Computed values

Q: What does r2SCAN give for tetragonal Be6Cu3Co5 (P4/mmm, tetragonal)?
A: The shear modulus is 112 GPa and the Young's modulus E is 279 GPa.